Calculated properties

Within HSE06 ΔSCF on r²SCAN+rVV10 geometries, a surface Zr atom (bonded to 6 O, and to Cl of the adsorbate; 1.1 Å below the adsorbate-free surface's top heavy atom) beside reacted SiMe3Cl (split into C3H9Si (on O) and Cl (on Zr)) on clean m-ZrO2(001) (adsorbed at a surface density of 0.93 × 10¹⁴ per cm²) (remark: its lab check passed, but had no case like this; the surface is metastable, as it has a lower form; other products may be lower; less sure for a transition metal in a compound) is found to have a Zr 3d5/2 binding energy shift relative to the substrate peak of -0.14 eV.